{"compound": "CaMo2O4", "space_group": "I41/amd", "system": "+3.6% uniaxial strain along [100]", "method": "LDA", "net spin moment [μB/atom]": 0.00}
{"compound": "MnCo2Sn", "space_group": "Fm-3m", "system": "+3% uniaxial strain along [110]", "method": "OFR2", "net spin moment [μB/atom]": 1.26, "measured": "unstrained MnCo2Sn (Fm-3m): saturation moment per atom 1.27 μB"}